formula & functional & shortest ruthenium-ruthenium distance [Å] \\
\hline
the Σ13 (0001) twist grain boundary in hcp Ru & r2SCAN & 2.44 \\